Calculated properties

Calculations on Mg3PtGa3Ge2 [P-62m] with PET-MAD-S 1.6 (machine-learned potential) yield a formation energy per atom of -0.37 eV/atom.

With rev-vdW-DF2, we obtain for PtW2Te3Se3 [R3] a formation energy per atom of -0.01 eV/atom.

With LDA, we obtain for orthorhombic AuPd₂Sn₂ [Pmma] a formation energy per atom of -0.41 eV/atom.

With SCAN, we obtain for tetragonal CuAlTiSe₄ [I4̄] a formation energy per atom of -0.85 eV/atom.

With GGA-PBEsol, we obtain for Ta2PtSi2 [Immm] a formation energy per atom of -0.67 eV/atom.

With GGA-PBEsol, we obtain for orthorhombic Sc₃InGa₂N₆ [Amm2] a formation energy per atom of -1.01 eV/atom.

Calculations on CsLaSi2O6 [P4/mmm] with SevenNet-0 (machine-learned potential) yield a formation energy per atom of -2.33 eV/atom.

Calculations on Mo6SnGe [P4/mmm] with GGA-PBEsol yield a formation energy per atom of 0.16 eV/atom.